Within r²SCAN ΔSCF on r²SCAN+rVV10 geometries, an F atom (in F5Mo; bonded to Mo, and to Hf of the surface) of reacted MoF6 (split into F5MoO (with O from the slab, on Hf) and F (on Hf)) on hydroxylated monoclinic HfO2(001), with 7.6 bridging OH per nm² (coverage 0.95 per nm²) (remark: not checked against measurements; other products may be lower) is found to have a core-level F 1s binding-energy shift (relative to F bonded to Mo in gaseous MoF6) of -3.22 eV, an initial-state part of the F 1s shift (relative to F bonded to Mo in gaseous MoF6) of -2.46 eV and a final-state (screening) part of the F 1s shift (relative to F bonded to Mo in gaseous MoF6) of -0.76 eV.
An F atom (in C4F4; bonded to C; one of 4 alike) of reacted hexafluorobutadiene (split into 2 × F (on Al) and C4F4 (on Al)) on adsorbate-free Al (111) facet (coverage 0.91 per nm²) was studied in RPBE ΔSCF on r²SCAN+rVV10 geometries (remark: not checked against measurements; other products may be lower), where its core-level F 1s binding-energy shift (relative to F bonded to C in gaseous C4F6, a weighted mean over 6 such atoms, after adding the adsorbate-free surface's work function) equals -4.70 eV.